Simulation summary

defect complex of Sn_Ga and H near the interface of amorphous Al2O3 on amorphous InGa3Zn2O8, a-InGa3Zn2O8 side of interface 1, d = 6.3 Å / HSE06 (remark: one site in one model; a metastable level; the glass itself may hold the carrier; this method missed its lab check) / (+1/0) charge transition level above the VBM of amorphous InGa3Zn2O8 2.17 eV